InGa3O6 in Cm by r2SCAN meta-GGA → net spin moment 0.00 μB per atom
Cd2ZnSe2S in Cmc21 by r2SCAN meta-GGA → net spin moment 0.00 μB per atom
barium boride (BaB6) in Pm-3m by r2SCAN meta-GGA → net spin moment 0.00 μB per atom
Nb4WSe10 in R3m by r2SCAN+rVV10 (remark: the magnetic order is undecided) → net spin moment 0.23 μB per atom
Pt6Cu5In in C2/m by r2SCAN meta-GGA → net spin moment 0.00 μB per atom
Zr3N2 in Fddd by r2SCAN+rVV10 → net spin moment 0.00 μB per atom
SrZnIn3 in I4mm by r2SCAN meta-GGA → net spin moment 0.00 μB per atom
Ni2BiS in Pmma by r2SCAN+rVV10 → net spin moment 0.00 μB per atom
La9Co2Sn3 in P-3m1 by r2SCAN meta-GGA → net spin moment 0.00 μB per atom
Ba2SrB18 in P4/mmm by r2SCAN meta-GGA → net spin moment 0.00 μB per atom
Ca2HfO4 in Pbam by r2SCAN+rVV10 → net spin moment 0.00 μB per atom
La10Sn4O3 in I4/mmm by r2SCAN+rVV10 → net spin moment 0.00 μB per atom
V2CAs in P63/mmc by r2SCAN meta-GGA → net spin moment 0.00 μB per atom
NaClO4·2H2O in P-1 by r2SCAN+rVV10 → net spin moment 0.00 μB per atom
Ba2Sc2O5 in Pbam by HSE06 hybrid DFT → net spin moment 0.00 μB per atom
Pr3Cu4Si4 in Immm by r2SCAN meta-GGA (remark: 4f moments left out) → net spin moment 0.00 μB per atom